First-principles data

We ran GAM on In3Al2P2Sb3 (R3m) and found that its shear modulus (VRH average) is 27.24 GPa, its VRH Young's modulus is 67.71 GPa, its elastic modulus C11 is 82.90 GPa, its elastic modulus C12 is 26.25 GPa, its elastic modulus C13 is 20.70 GPa and its elastic modulus C33 is 94.29 GPa.